Computed values

Q: What does RPBE on r2SCAN+rVV10 geometries give for a single Fe adatom on freestanding graphene with a four-atom hole (one C and its three neighbours) passivated by one H per rim atom (6 rim atoms) (remark: not checked against measurements; leaving the opening costs more)?
A: The permeation barrier across the sheet, referenced to the landing site is 0.65 eV.